Simulation summary

OH-terminated amorphous Al<sub>2</sub>O<sub>3</sub> (7.2 OH nm⁻²), C atom (in a molecule with no bond to the surface; bonded to H, 2 C and Mo; one of 12 alike) of intact adsorbed Mo(C6H6)2, coverage = 0.90/nm2 by PBEsol ΔSCF on r²SCAN+rVV10 geometries (remark: not checked against measurements; one small patch, and a learned potential made the glass; the surface is metastable, as it has a lower form) → core-level C 1s binding-energy shift (relative to C bonded to H, 2 C and Mo in gaseous Mo(C6H6)2) -0.75 eV